Crystal	System	Method	Remark	Oxygen-17 quadrupolar coupling C_Q [MHz]
InGaZnO4 (amorphous, low density, 5.53 g/cm³)	O atom (bonded to 1 Ga and 3 Zn; 3.63 Å from the defect) at an O vacancy (charge +2; the missing O was bonded to 1 Ga and 2 Zn; nearest metals Zn at 2.2 Å, Ga at 2.3 Å, Zn at 2.5 Å, Zn at 3.1 Å and Ga at 3.7 Å)	LAK on r²SCAN geometries	such values missed their lab check; a learned potential made the glass	1.74